First-principles data

Within PBEsol on HSE06 geometries, fluorine incorporated on the oxygen sublattice paired with indium incorporated on the tin sublattice in cassiterite (SnO<sub>2</sub>) (charge +1, spin 1/2, about Cs symmetry, nucleus: Sn with 6 O at 2.04 to 2.09 Å, 4.79 Å from the atom with the most spin, mean of 2 alike) (remark: the isotropic part lacks core polarization) is found to have an isotropic component of the tin-119 hyperfine tensor of 25.8 MHz and an anisotropic ¹¹⁹Sn hyperfine coupling constant b (A∥ = a + 2b) of -0.20 MHz.